Sr2YIrO6 (Fm-3m) | r²SCAN | theoretical width of the forbidden gap in the insulating spin sub-band: 3.70 eV
Ce₃NiS₇Si (P6₃, #173) | r²SCAN | theoretical width of the forbidden gap in the insulating spin sub-band: 1.63 eV
CdF₆Na₃ (R3̄, #148) | r²SCAN | theoretical width of the forbidden gap in the insulating spin sub-band: 6.21 eV
Po₆Rb₂U₃ (C2/m, #12) | r2SCAN+rVV10 | theoretical width of the forbidden gap in the insulating spin sub-band: 1.87 eV
Ho₅Ir₂O₁₂ (C2/m, #12) | r²SCAN (remark: 4f levels left out) | theoretical width of the forbidden gap in the insulating spin sub-band: 2.86 eV
AgAmFr₂I₆ (Fm3̄m, #225) | r2SCAN+rVV10 | theoretical width of the forbidden gap in the insulating spin sub-band: 3.28 eV
GaNiS₂ (I2₁2₁2₁, #24) | r²SCAN | theoretical width of the forbidden gap in the insulating spin sub-band: 1.25 eV
CdF₆LiMg (P4₂nm, #102) | r²SCAN | theoretical width of the forbidden gap in the insulating spin sub-band: 6.62 eV